Computed values

unsupported 8-cation-layer (101) slab cleaved from ferroelectric o-Hf0.5Zr0.5O2 (Pca21), polar axis [001], Hf planes alternating with Zr planes, adsorbed F⁻ (positive face) and H⁺ (negative face), each at a coverage of 1 per 37 Å²
functional: HSE06 on r2SCAN+rVV10 geometries
remark: not checked against measurements; sensitive to the arrangement of H
electron potential energy in vacuum outside the positive polar surface minus that outside the negative one: 0.95 eV
ΔIP vs. bare film (bulk VBM reference, mean of both surfaces): -0.11 eV

unsupported 2-cation-layer (001) slab cleaved from ferroelectric o-HfO2 (Pca21), c as polar axis, positive polar surface functionalized with OH⁻ and negative one with H⁺, areal density 1 per 26 Å² each
functional: PBEsol on r2SCAN+rVV10 geometries
remark: not checked against measurements; sensitive to the arrangement of H
electron potential energy in vacuum outside the positive polar surface minus that outside the negative one: 0.34 eV

unsupported 8-cation-layer (011) slab cleaved from ferroelectric o-ZrO2 (Pca21), c as polar axis, positive polar surface functionalized with NH2⁻ and negative one with H⁺, areal density 1 per 38 Å² each
functional: r2SCAN on r2SCAN+rVV10 geometries
remark: not checked against measurements; sensitive to the arrangement of H
electron potential energy in vacuum outside the positive polar surface minus that outside the negative one: 0.85 eV